{"compound": "Zn3Ga2Se6", "space_group": "R3, no. 146", "system": "+2% biaxial strain in the (10-10) plane", "method": "PET-MAD-S 1.6 (machine-learned potential)", "energy difference ΔE with respect to the unstrained lattice [meV/atom]": 5.422, "mean in-plane stress (negative in compression) [GPa]": 1.794}
{"compound": "YCuO3", "space_group": "R-3c", "system": "+1.6% biaxial strain in the (0001) plane, other dimensions held", "method": "SevenNet-l3i5 (machine-learned potential)", "energy difference ΔE with respect to the unstrained lattice [meV/atom]": 7.137, "mean in-plane stress (negative in compression) [GPa]": 6.317}
{"compound": "BaZrPbO5", "space_group": "C2/c, no. 15", "system": "-0.5% biaxial strain in the (100) plane", "method": "MACE-MPA-0 (machine-learned potential)", "energy difference ΔE with respect to the unstrained lattice [meV/atom]": 0.491, "mean in-plane stress (negative in compression) [GPa]": -0.909}
{"compound": "PdCoNiAuIn6", "space_group": "Pm", "system": "-3% biaxial strain in the (001) plane", "method": "PET-OMat-S (machine-learned potential)", "energy difference ΔE with respect to the unstrained lattice [meV/atom]": 16.05, "mean in-plane stress (negative in compression) [GPa]": -4.383}